| crystal | space group | system | theory | result |
|---|---|---|---|---|
| Al4 Cd1 In2 La1 | P4/mmm | - | mBEEF | DOS near EF (about ±0.2 eV) 0.325 states/eV per atom |
| Al1 Hg1 Y2 | P4/mmm | - | HSE12 | DOS near EF (about ±0.2 eV) 0.285 states/eV per atom; Fermi-surface average of vF 7.117 10⁵ m/s |
| V3B4 | Immm | +1.5% uniaxial strain along [001] | r2SCAN+rVV10 | DOS near EF (about ±0.2 eV) 0.390 states/eV per atom |
| Ru9Pt | P-6m2 | +5.4% shear strain between [1-100] and [11-20] | r2SCAN meta-GGA | DOS near EF (about ±0.2 eV) 0.847 states/eV per atom; total energy per atom referenced to zero strain 22.82 meV/atom; σ_shear 10.01 GPa |
| N5 Nb1 Ti4 | I4/mmm | - | DFT (PBEsol) | DOS near EF (about ±0.2 eV) 0.406 states/eV per atom; G_VRH 189.9 GPa; Hill-averaged Young's modulus 472.5 GPa; c11 547.3 GPa; c12 241.2 GPa; c13 130.8 GPa |
| Ge2 Ru1 Ti2 | P4/mbm | - | HSE06 hybrid DFT | DOS near EF (about ±0.2 eV) 0.321 states/eV per atom |
| Mo3Pd2 | I4/mmm | - | HSE06 hybrid DFT | DOS near EF (about ±0.2 eV) 0.701 states/eV per atom |
| Mg2Co2Ge | P4/mbm | - | DFT-LDA | DOS near EF (about ±0.2 eV) 0.765 states/eV per atom; largest on-site spin moment 0.000 μB |
| Cu2 Mn1 Pt2 | R3̄m | same cell size and shape as Pt₂Cu₂Al | r2SCAN+rVV10 | DOS near EF (about ±0.2 eV) 0.558 states/eV per atom; electron spin polarization in an energy window around EF -25.84 %; largest on-site spin moment 3.795 μB |
| Ni5 Pt3 | P4/mmm | - | BEEF-vdW | DOS near EF (about ±0.2 eV) 1.513 states/eV per atom; electron spin polarization in an energy window around EF -69.08 %; largest on-site spin moment 0.739 μB; magnetocrystalline anisotropy energy (positive for an easy axis) 0.164 meV/atom; magneto-crystalline anisotropy energy (MAE) per volume (positive values favour an easy axis) 2.015 MJ/m³; orbital contribution to the magnetic moment of the most magnetic element 0.047 μB |
| Bi3 Ni1 Pt1 | P2₁/m | under uniaxial strain of -0.75% in the [001] direction | r2SCAN meta-GGA | DOS near EF (about ±0.2 eV) 0.499 states/eV per atom |
| Fe1 O6 Sr2 Ta1 | P4/mmm | (001)-plane biaxial strain: +1% | DFT (PBEsol) | DOS near EF (about ±0.2 eV) 0.281 states/eV per atom; electron spin polarization in an energy window around EF -42.24 %; largest on-site spin moment 3.002 μB; total energy per atom referenced to zero strain 2.539 meV/atom; average in-plane stress (tensile positive) 3.538 GPa |